{"formula": "Rh5PdAl4", "sg": "P4/mmm, tetragonal", "xc": "r2SCAN", "(ρλ)_max (worst transport axis) [×10⁻¹⁶ Ω m²]": 41.0}